{"formula": "Bi7Ta3O18", "sg": "C2/m", "xc": "r2SCAN meta-GGA", "formation energy from the elements [eV per atom]": -2.02}
{"formula": "Sr2ScCrAsO3", "sg": "P4/nmm", "xc": "r2SCAN meta-GGA", "formation energy from the elements [eV per atom]": -2.58}